Simulation summary

YTa7O19 (P-6c2) by r²SCAN => calculated band gap 3.80 eV
NaCl-type GaTe, at 4 GPa by HSE => calculated band gap 0.00 eV; vs observed: GaTe (layered, C2/m) at ambient pressure: band gap 1.8 eV (0 K)
LiIrS2 (P-3m1) by evGW0@PBEsol => calculated band gap 1.84 eV
ScB3N4 (Cm) by r2SCAN+rVV10 => calculated band gap 0.57 eV
CSi5 (R32) by r²SCAN => calculated band gap 0.51 eV
C12H12Br2Cl2AuN2 (P-1), uniaxial strain ∥ [100]: -1.2% by r2SCAN+D3(BJ) => calculated band gap 0.00 eV
CoNiCu2 (P-6m2) by SOGGA => calculated band gap 0.00 eV
Ba2Cu2AsSbF2 (P4mm), -1.2% (001) biaxial strain by HSE => calculated band gap 0.00 eV